Computed values

| Compound | System | Method | Result |
|---|---|---|---|
| [Cu(C4H4O4)(H2O)5] in aqueous solution | octahedral, doublet, ligand bound by 1 carboxyl O; ligand, in any protonation state: succinate | ωB97M-V/SMD//B3LYP-D4 with no outer waters | highest occupied MO energy -9.843 eV; energy of the lowest unoccupied molecular orbital (which may be diffuse) -0.616 eV; continuum solvation free energy ΔG_solv -208.0 kJ mol⁻¹; electric dipole moment (μ) 17.38 D |
| [Al(C10H12N2O8)]- (solvent: water) | distorted octahedral, singlet, ligand bound by 2 amine N and 4 carboxyl O; ligand, in any protonation state: ethylenediaminetetraacetate | ωB97M-V/SMD//B3LYP-D4 with no outer waters | highest occupied MO energy -10.008 eV; energy of the lowest unoccupied molecular orbital (which may be diffuse) 0.819 eV; continuum solvation free energy ΔG_solv -323.6 kJ mol⁻¹; molecular dipole moment referenced to the center of mass 19.77 D |
| [VOF2(H2O)3]+ in water | singlet with a distorted octahedral ligand arrangement | ωB97M-V/SMD//B3LYP-D4 with no outer waters | highest occupied MO energy -12.644 eV; energy of the lowest unoccupied molecular orbital (which may be diffuse) -1.996 eV; continuum solvation free energy ΔG_solv -405.7 kJ mol⁻¹; molecular dipole moment referenced to the center of mass 15.43 D |
| [Ga(C2H3O3)(H2O)4]2+ in water | octahedral, singlet, ligand bound by 1 alcohol OH and 1 carboxyl O, protonated at coordinated alcohol O; ligand, in any protonation state: glycolate | ωB97M-V/SMD//B3LYP-D4 with no outer waters | highest occupied MO energy -10.737 eV; energy of the lowest unoccupied molecular orbital (which may be diffuse) 0.192 eV; continuum solvation free energy ΔG_solv -1103.1 kJ mol⁻¹; molecular dipole moment referenced to the center of mass 23.13 D |
| aqueous [Ga(C4H4O6)(H2O)4]⁺ | octahedral, singlet, ligand bound by 1 alcohol O and 1 carboxyl O, protonated at alcohol O and carboxyl O; ligand, in any protonation state: L-tartrate | ωB97M-V/SMD//B3LYP-D4 with no outer waters | highest occupied MO energy -9.884 eV; energy of the lowest unoccupied molecular orbital (which may be diffuse) 0.336 eV; continuum solvation free energy ΔG_solv -544.3 kJ mol⁻¹; molecular dipole moment referenced to the center of mass 25.44 D |
| [Mn(HO2)2(H2O2)(OH)(H2O)2] in aqueous solution | octahedral, quintet, ligand bound by 2 O and 1 OH, protonated at O ×3 and coordinated O; ligand, in any protonation state: peroxide | ωB97M-V/SMD//B3LYP-D4 with no outer waters | highest occupied MO energy -9.423 eV; energy of the lowest unoccupied molecular orbital (which may be diffuse) -0.311 eV; continuum solvation free energy ΔG_solv -179.8 kJ mol⁻¹; electric dipole moment (μ) 11.47 D |
| [Ti(C6H5O)(OH)3(H2O)] in aqueous solution | distorted trigonal bipyramidal, singlet, ligand bound by 1 phenolic O; ligand, in any protonation state: phenolate | ωB97M-V/SMD//B3LYP-D4 with no outer waters | highest occupied MO energy -8.523 eV; energy of the lowest unoccupied molecular orbital (which may be diffuse) 0.481 eV; continuum solvation free energy ΔG_solv -93.5 kJ mol⁻¹; electric dipole moment (μ) 5.14 D |
| [Ce(SO4)2(OH)(H2O)3]- (solvent: water) | distorted dodecahedral, singlet, ligand bound by 4 sulfuryl O; ligand, in any protonation state: sulfate | ωB97M-V/SMD//B3LYP-D4 with no outer waters | highest occupied MO energy -10.220 eV; energy of the lowest unoccupied molecular orbital (which may be diffuse) -1.560 eV; continuum solvation free energy ΔG_solv -487.1 kJ mol⁻¹; molecular dipole moment referenced to the center of mass 25.67 D |